crystal, case, theory, remark, "⟨ICOHP⟩ of intact Rh–Rh back bonds, before modification, surface Rh sites taking up 1 added Cl [eV]", "average back-bond ICOHP to Rh after surface modification (unbroken bonds, surface Rh with 1 added Cl) [eV]"
"Rh(111) slab, initially bare, with Cl surface coverage of 5.4 atoms per square nanometre", simulation cell with a 0.75 nm² cross-section parallel to the surface, r2SCAN+rVV10, from a provisional projection; r2SCAN+rVV10's magnetism here may be an artefact, -1.27, -1.20